DFT results

Compound, Space group, System, Theory, Remark, Result
Cr3B4 (100) surface, Immm, d_slab = 7.3 Å, DFT-PBE, doubtful, average nearest-neighbor distance ⟨dNN⟩ 1.905 angstrom; slab thickness between the outermost nuclei 6.036 angstrom; shortest interatomic distance d_min 1.713 angstrom
FeCoPt2 (110) surface, Pmmm, d_slab = 4.3 Å, DFT-PBEsol, -, net magnetic moment μ 1.50 μB per atom
Fe3Co2Pt (100) surface, P2/m, d_slab = 12.6 Å, DFT-PBE, -, electronic density of states near the Fermi level (within about 0.2 eV) 0.679 states/eV per atom; near-EF spin polarization -53.50 %; highest spin magnetic moment among all atomic sites 2.946 Bohr magnetons
bct Sn, I4/mmm, "As substituting for Sn, 1 in 32", PET-OMat-S (machine-learned potential), -, substitutional energy 0.23 eV